Computed values

Task: estimate the DFT (LDA) result for ZnAl<sub>7</sub> (R-3m).
Answer: DOS at E<sub>F</sub> 0.379 states/eV per atom